Cs2NaIrH6 (space group No. 164) by r2SCAN → r2SCAN E_g w/o SOC 3.02 eV
Zr8Cu (space group No. 139) by r2SCAN → L* 79, a* value 5, colour coordinate b* 1, chroma C* 5